Calculated properties

aqueous [Mn(C2O4)(H2O)4]⁺ ion, octahedral, quintet, ligand bound by 2 carboxyl O; ligand, in any protonation state: oxalate / B3LYP-D4/C-PCM with 12 explicit outer waters / mean Mn–O_carboxyl distance: 1.923 angstrom / d_avg(Mn–OH₂): 2.098 angstrom / number of hydrogen bonds donated to outer-sphere water molecules: 7 / hydrogen-bond number NHB (donor: outer waters, acceptor: solute): 2
NO adsorbed on Mo(110) precovered with 1.1 PhMe per nm², slab area 1.75 × 10⁻¹⁴ cm² per cell / rev-vdW-DF2 / shortest N–Mo bond length between adsorbate and surface: 1.99 angstrom / shortest O–Mo bond length between adsorbate and surface: 2.06 angstrom / intramolecular N–O bond length of the adsorbed species: 1.49 angstrom
the aqueous cleavage of the Si-O bond of SiF3-OSiH3 (a cluster model of SiO2) by H3PO4, 4 further explicit waters, etchant at 1 mol/L, associative path / ωB97M-V/SMD//B3LYP-D4 (remark: this method missed its lab check) / Eel(reactant complex) − Eel(separated reactants): -39.5 kJ mol⁻¹ / ΔE_elec of TS1 (Si-O formation) vs. separated reactants: -38.2 kJ mol⁻¹ / electronic energy ΔE of the first intermediate (an adduct) with the separated reactants as zero: -55.2 kJ mol⁻¹ / relative electronic energy of TS2 (Si–O bond forming, separated reactants = 0): -35.8 kJ mol⁻¹ / electronic energy of the adduct intermediate IM2 with respect to the separated reactants: -65.8 kJ mol⁻¹ / electronic energy of TS3 (H transfer) relative to the separated reactants: -52.9 kJ mol⁻¹
amorphous SiO2 with 4.1 OH per nm², reaction O-H* + O-Mg(EtCp)* → (O)2Mg* + EtCpH (later ligand exchange; following O-H* + Mg(EtCp)2 → O-Mg(EtCp)* + EtCpH; the grafted Mg is bonded to one O and one OH of the surface), 1.45 nm² cell / transition-state theory on RPBE//r2SCAN+rVV10 (remark: r2SCAN+rVV10 missed its lab check on barriers; one patch of a glass that a learned potential made; the products lie above the transition state; this method's largest rise lies between other states) / lg k (k in s⁻¹) from the initial state at 100 °C: 6.8 / lg k (k in s⁻¹) from the initial state at 200 °C: 8.1 / lg k (k in s⁻¹) from the initial state at 300 °C: 8.9 / lg k (k in s⁻¹) from the initial state at 400 °C: 9.5
V_O near the a-HfO2/a-SiO2 interface, d_int = 2.0 Å (in a-HfO2, from interface #1) / HISS (remark: one site in one model; the glass itself may hold the carrier; the same calculation in HSE06 missed its lab check) / -1/-2 trap level above the valence band edge of amorphous HfO2: 5.54 eV
single Co atom inserted into an amorphous SiCN:H network with 21 at.% H, charge state q = +1, arithmetic mean over cells / HSE06 on r2SCAN geometries (remark: not checked against measurements; the glass is a bond-switching model; the guest binds to a flaw of the glass in some cells; the glass settles at the lowest site, which raises the barrier; an electronic state is unsure; a lower path may be missing) / migration barrier over 10 Å from the lowest-energy site: 2.64 eV
bare AlN (10-10) substrate, C atom (in C5H2F5O2; bonded to 3 F and C) of reacted hexafluoroacetylacetone (enol) (split into C5H2F5O2 (on Al and N) and F (on Al)), 1.08 nm⁻² coverage / r2SCAN ΔSCF on r2SCAN+rVV10 geometries (remark: not checked against measurements; other products may be lower; less sure, as electrons probably drifted into a level that the hole pulls down) / C 1s binding energy shift relative to gas-phase Hhfac (C bonded to 3 F and C, at 1.34, 1.34, 1.34 and 1.52 Å from its heavy neighbors): -1.83 eV / final-state (screening) part of the C 1s shift (relative to C bonded to 3 F and C in gaseous Hhfac, 1.34, 1.34, 1.34 and 1.52 Å from its heavy neighbours): -1.81 eV
non-crystalline In-Zn oxide of metal composition In:Zn = 1:2, O atom (bonded to 3 In and 1 Zn; 2.89 Å from the defect) at an O vacancy (charge +2; the missing O was bonded to 3 In and 1 Zn; nearest metals In at 2.2 Å, Zn at 2.2 Å, In at 2.5 Å, In at 2.5 Å and Zn at 3.2 Å) / r2SCAN (remark: not checked against measurements; a learned potential made the glass; includes a lasting rearrangement of the glass; without the cell's charged background, about 0.2 eV higher per unit of positive charge; with the core hole its sign may differ) / initial-state oxygen 1s core-electron binding energy minus its mean value in the film without defects: -0.13 eV / initial-state O 1s core-level shift (CLS) from the same atom's binding energy in the pristine structure: 0.20 eV
WO2Cl2(ads) → WO2Cl(ads) + Cl(ads) on tetragonal WSi2(112) (Si termination, Cl precoverage 8.0 nm⁻²), slab area 1.24 × 10⁻¹⁴ cm² per cell / rev-vdW-DF2 (remark: the layer has a lower arrangement that the search missed; the saddle has no imaginary mode on a rigid slab; the surface itself rearranges; the layer rearranges into a higher form than its reference, and a lower one may exist; may include a further rebuilding of the surface) / W-Cl separation at the saddle point for the dissociating bond: 3.25 angstrom / net Bader charge of the adsorbate at the transition state: -2.78 e / ΔZPE‡ (forward): -0.01 eV
gaseous Ta(OEt)5, name: pentaethoxotantalum / G0W0@ωB97X-D3(BJ)//ωB97X-D3(BJ) (remark: not checked against measurements) / ionization energy of occupied level 13, counted from the highest, degenerate levels grouped: 15.4 eV / ionization energy of occupied level 14, counted from the highest, degenerate levels grouped: 15.5 eV / ionization energy of occupied level 15, counted from the highest, degenerate levels grouped: 15.8 eV / ionization energy of occupied level 16, counted from the highest, degenerate levels grouped: 16.0 eV / ionization energy of occupied level 17, counted from the highest, degenerate levels grouped: 16.2 eV / ionization energy of occupied level 18, counted from the highest, degenerate levels grouped: 16.4 eV
near-interfacial oxygen vacancy in the GeO2/Ge(001) system, 0.6 Å into the amorphous GeO2 from interface 1, total charge 0, reaction: among the atoms of Ge-Ge + HCl, a step that breaks Ge-Ge and O-H and forms Ge-Cl, Ge-O, Ge-H and Ge-O / r2SCAN (remark: one path at one site in one model; may include a change elsewhere in the stack; not checked against measurements) / initial-state energy relative to the isolated neutral site and gas-phase HCl: 0.74 eV / ΔEFS vs. neutral site + HCl(g): -0.97 eV
otherwise H-saturated 3C-SiC(001)-2×1 slab, reaction C2H4(g) → C2H4* (addition to dangling bonds; one C atom bonds to each site) at the two atoms of one dimer (bare Si and bare Si), slab model with a 1.52 nm² lateral cell / r2SCAN+rVV10 (remark: its electronic state is in doubt; one of the step's bonds has already formed) / zero-point energy correction to the adsorption energy before reaction: 0.03 eV
cubic MgZn3Se4 (P-43m), Au interstitial, alloy with ordered site occupancies / G0W0@r2SCAN + r2SCAN relaxation energies (remark: a lower state may be missing; spin-orbit coupling matters here, and is left out; less sure for a partly filled d or f shell; the host's gap may be too narrow; not converged with the cell's size; not checked against measurements) / (1+/1−) charge transition level above the VBM: 2.72 eV
monoclinic gallium oxide, complex formed by Fe substituting for Ga and N substituting for O, charge +1, spin 5/2, on the Ga site with 6 O at a mean 2.00 Å and the O site with 3 Ga at a mean 1.87 Å, about Cs symmetry, nucleus: Fe with 5 O at 1.94 to 2.13 Å and 1 N at 2.09 Å, part of the defect and with the most spin / HSE06 (remark: transition-metal guests' couplings missed their lab check; the orbital term is left out, and may be large) / principal component of the ⁵⁷Fe hyperfine tensor (smallest in absolute value): -20.0 MHz / principal component of the ⁵⁷Fe hyperfine tensor (second largest in magnitude): -20.2 MHz / principal ⁵⁷Fe hyperfine coupling constant of largest magnitude: -20.9 MHz / core contribution to A_iso(⁵⁷Fe): -29.6 MHz
reactant complex of the gas-phase protolysis Ti(NH2)CpCl2 + NH3 → Ti(NH2)2CpCl + HCl, singlet spin state / PBE0-D3(BJ)//ωB97X-D3(BJ) (remark: not checked against measurements) / enthalpy minus the summed enthalpies of the isolated reactants, all at 298 K: -20.4 kJ mol⁻¹
hexagonal gallium nitride, complex formed by Be substituting for Ga and Zn substituting for Ga, total magnetic moment 1 μB for q = +1 and 0 μB for q = 0 / HSE06 (remark: one charge is never the lowest (negative U); such barriers missed their lab check, and real ones can be far lower) / classical electron capture barrier at charge +1 from the configuration coordinate diagram: 0.65 eV